Simulation summary

Calculations on the product complex of the gas-phase ligand exchange TaH(CH3O)4 + AlH3 → TaH2(CH3O)3 + AlH2(CH3O) (singlet) with ωB97X-D3(BJ) yield a r(Al–O) for the bond made in the reaction of 1.83 angstrom and a Mayer bond index of the Al-O bond that the reaction creates of 0.68. Calculations on an intermediate of the gas-phase ligand exchange Rh(hfac)(CO)2 + AlH(CH3)2 → RhH(CO)2 + Al(hfac)(CH3)2 (singlet, with both the old and the new bonds; hfac: hexafluoroacetylacetonate) with ωB97X-D3(BJ) yield a r(Al–O) for the bond made in the reaction of 1.84 angstrom and a Mayer bond index of the Al-O bond that the reaction creates of 0.64.